| formula | system | theory | remark | ¹⁷O quadrupole coupling C_Q (eQV_zz/h) [MHz] | ηQ |
|---|---|---|---|---|---|
| amorphous InGaZnO4 (cooled at 3 K/ps) | O atom (bonded to 1 In, 1 Ga and 1 Zn; 3.18 Å from the defect) at an O vacancy holding two H (charge +2; as one H on metal and a hydroxyl; the missing O was bonded to 3 In and 1 Zn; nearest metals In at 2.1 Å, In at 2.1 Å, In at 2.6 Å, Zn at 2.7 Å and Ga at 3.2 Å) | r2SCAN | such values missed their lab check; a learned potential made the glass | 4.37 | 0.35 |